Simulation summary

ILaNiO<sub>6</sub> (space group #149)
functional: DFT-r2SCAN
enthalpy of formation: -1.60 eV atom⁻¹

C<sub>18</sub>H<sub>16</sub>BrNO<sub>2</sub> (space group #2)
functional: r2SCAN+rVV10
V<sub>zz</sub> at the N nucleus: 3.39 ×10²¹ V/m²
(V<sub>xx</sub> − V<sub>yy</sub>)/V<sub>zz</sub> at the N site: 0.08
N quadrupolar coupling magnitude: 1.68 MHz
frequency of the uppermost N NQR line: 1.29 MHz
V<sub>zz</sub> at the Br nucleus: 72.8 ×10²¹ V/m²
(V<sub>xx</sub> − V<sub>yy</sub>)/V<sub>zz</sub> at the Br site: 0.12

CuScSe<sub>3</sub>Sn (space group #11)
functional: r2SCAN + spin-orbit coupling
r2SCAN band gap with spin-orbit coupling: 0.98 eV

AmLiO<sub>3</sub>Rb (space group #63)
functional: DFT-r2SCAN
magnetic polarization J: 0.61 T
spin polarisation at the Fermi level: 100 %

Rb3K3CaBr8 (space group R-3m)
functional: r2SCAN+rVV10
4p-projected electron count per Rb site in the occupied bands: 6.0
occupied Rb 4p band centre relative to the VBM: -8.74 eV
3p-projected electron count per K site in the occupied bands: 6.0
occupied K 3p band centre relative to the VBM: -11.41 eV
4p-projected electron count per Br site in the occupied bands: 5.8
occupied Br 4p band centre relative to the VBM: -0.54 eV

NaHoCdCl6 (space group P-31c)
functional: r2SCAN+rVV10 shifted to the HSE06 gap
ordinary refractive index at 589 nm: 1.78
refractive index at 589 nm for light polarized along c: 1.76

C17H18O5 (space group C2)
functional: r2SCAN+rVV10
b-axis electron effective mass: 16 m₀

Cu<sub>2</sub>Gd<sub>2</sub>O<sub>2</sub>SeTe (space group #99)
functional: DFT-r2SCAN
magnitude of m<sub>s</sub>(Gd) with SOC: 6.82 μ_B

AgGa<sub>17</sub>Zn<sub>11</sub> (space group #8)
functional: DFT-r2SCAN
volume per atom: 16.8 Å3/atom

In<sub>3</sub>MnPt<sub>12</sub> (space group #123)
functional: DFT-r2SCAN
plasma energy ħω_p: 3.96 eV
Fermi-surface rms average of v<sub>F</sub>: 3.27 ×10⁵ m/s
resistivity–mean free path product (ρλ): 11.5 ×10⁻¹⁶ Ω m²
minimum plasma frequency: 3.25 eV
maximum plasma energy ħω_p: 4.27 eV
product of resistivity and electron mean free path along the most favourable axis: 10.1 ×10⁻¹⁶ Ω m²

KSrBiHfO6 (space group F-43m)
functional: DFT-r2SCAN
enthalpy of formation: -2.45 eV atom⁻¹

LaO<sub>6</sub>Pu<sub>2</sub> (space group #71)
functional: DFT-HSE06
theoretical energy gap: 0.14 eV